[DFT-LDA] ordered BaAs0.25P2.75 in P1, triclinic (remark: doubtful: it includes the strain energy of another functional's geometry): formation enthalpy = -0.70 eV atom⁻¹
[AM05] intermetallic Ta2Ti2Ir3Rh in Fmmm, orthorhombic (remark: doubtful: it includes the strain energy of another functional's geometry): formation enthalpy = -0.65 eV atom⁻¹
[HSE06 hybrid DFT] intermetallic WTaMoRu in P4mm, tetragonal (remark: doubtful: it includes the strain energy of another functional's geometry): formation enthalpy = -0.18 eV atom⁻¹
[DFT-LDA] Hf4S5Te3 in P3m1: formation enthalpy = -1.34 eV atom⁻¹
[GGA-PBEsol] magnesium niobium oxide Mg5NbO6 in C2/m, monoclinic (remark: doubtful: a missing or small moment may come from starting with too little spin, or none): formation enthalpy = -2.33 eV atom⁻¹
[r2SCAN meta-GGA] platinum palladium silicide Pt3PdSi2 in Cm, monoclinic: formation enthalpy = -0.74 eV atom⁻¹
[GGA-PBEsol] CdAl2S4 (cadmium thioaluminate) in P-42m, tetragonal: formation enthalpy = -0.95 eV atom⁻¹
[HSE06 hybrid DFT] LiSrCuClF5 in P1: formation enthalpy = -2.53 eV atom⁻¹
[r2SCAN-L] intermetallic Ta2NiAu in P4mm, tetragonal (remark: doubtful: it includes the strain energy of another functional's geometry): formation enthalpy = -0.12 eV atom⁻¹
[SevenNet-l3i5+D3(BJ) (machine-learned potential)] calcium magnesium telluride Ca4MgTe5 in Immm, orthorhombic: formation enthalpy = -1.50 eV atom⁻¹
[PET-MAD-S 1.6 (machine-learned potential)] rubidium zinc fluoride Rb3ZnF6 in P-1, triclinic: formation enthalpy = -2.63 eV atom⁻¹
[r2SCAN+D3(BJ)-ATM] C2Hf3N in P-3m1, trigonal: formation enthalpy = -1.49 eV atom⁻¹
[HSE06 hybrid DFT] A15 AuTi3 (remark: doubtful: it includes the strain energy of another functional's geometry): formation enthalpy = -0.34 eV atom⁻¹
[HSE06 hybrid DFT] YSc3As3S in Amm2: formation enthalpy = -1.79 eV atom⁻¹
[HSE06 hybrid DFT] Cu8SeO3 in F-43m: formation enthalpy = -0.31 eV atom⁻¹
[MACE-MPA-0+D3(BJ) (machine-learned potential)] SiO2 (silica) in P6322, hexagonal: formation enthalpy = -2.98 eV atom⁻¹ [experimental value: SiO2 (α-quartz): formation enthalpy -910.7 kJ/mol (298 K, assessed for consistency with phase equilibria)]